{"formula": "antimony selenoiodide", "sg": "Pnma", "xc": "r²SCAN+rVV10", "static permittivity": 62.3}
{"formula": "ordered Rb0.5Na0.5ScO2", "sg": "P2/m", "xc": "r²SCAN+rVV10", "static permittivity": 24.4}
{"formula": "K2UTiO6", "sg": "Fm-3m", "xc": "r2SCAN", "static permittivity": 99.4}
{"formula": "Li2ScZrN3 (lithium scandium zirconium nitride)", "sg": "R3m", "xc": "r2SCAN", "static permittivity": 33.2}
{"formula": "intermetallic LiTiPtIn", "sg": "F-43m", "xc": "r2SCAN", "static permittivity": 29.5}
{"formula": "LiSnBr3 (lithium tin bromide)", "sg": "P6_3", "xc": "r²SCAN+rVV10", "static permittivity": 27.1}
{"formula": "F6SbY", "sg": "Pm", "xc": "r2SCAN", "static permittivity": 29.0}
{"formula": "ZrOsTe (zirconium osmium telluride)", "sg": "F-43m", "xc": "r2SCAN", "static permittivity": 27.1}